Calculated properties

V2EuCa2O8 (R-3m, No. 166) by r2SCAN → other spins edge below the valence band top 3.68 eV, other spins edge above the conduction band bottom 0.20 eV
MnCa2F6 (P42/mnm, No. 136) by r²SCAN+U → other spins edge below the valence band top 2.87 eV, other spins edge above the conduction band bottom 0.34 eV
AlNiY2O6 (P21/c, No. 14) by r²SCAN+U → other spins edge below the valence band top 0.45 eV, other spins edge above the conduction band bottom 1.65 eV
Li2NiGe3O8 (P4332) by r²SCAN+U → other spins edge below the valence band top 0.76 eV, other spins edge above the conduction band bottom 0.07 eV
C6H24Ba2N2NiO24 (P-1, No. 2) by r²SCAN+U+rVV10 → other spins edge below the valence band top 0.56 eV, other spins edge above the conduction band bottom 0.00 eV
NaUBr4 (C2/m) by r²SCAN+rVV10 → other spins edge below the valence band top 2.81 eV, other spins edge above the conduction band bottom 0.66 eV
ScNiKCl6 (P312, No. 149) by r²SCAN+U+rVV10 → other spins edge below the valence band top 0.25 eV, other spins edge above the conduction band bottom 0.62 eV
Co(BrO4)2·6H2O (P-3m1, No. 164) by r²SCAN+rVV10 → other spins edge below the valence band top 0.96 eV, other spins edge above the conduction band bottom 0.00 eV
K2UP2O8 (P-3, No. 147) by r²SCAN+U → other spins edge below the valence band top 1.84 eV, other spins edge above the conduction band bottom 0.79 eV
UTl3I7 (P1, No. 1) by r²SCAN+U → other spins edge below the valence band top 0.01 eV, other spins edge above the conduction band bottom 1.20 eV
Cr5AlSe8 (F-43m, No. 216) by r2SCAN → other spins edge below the valence band top 1.03 eV, other spins edge above the conduction band bottom 0.11 eV
MgV3O4F4 (Pm) by r²SCAN+U → other spins edge below the valence band top 2.34 eV, other spins edge above the conduction band bottom 1.04 eV
Co3OF5 (Cm, No. 8) by r²SCAN+U → other spins edge below the valence band top 0.19 eV, other spins edge above the conduction band bottom 2.19 eV
Zr9YO20 (P1, No. 1) by r2SCAN → other spins edge below the valence band top 0.01 eV, other spins edge above the conduction band bottom 3.60 eV
V6O11F (Pm, No. 6) by r²SCAN+U → other spins edge below the valence band top 1.33 eV, other spins edge above the conduction band bottom 1.02 eV
TiLa3Se6 (Cmc21, No. 36) by r²SCAN+rVV10 → other spins edge below the valence band top 1.44 eV, other spins edge above the conduction band bottom 0.25 eV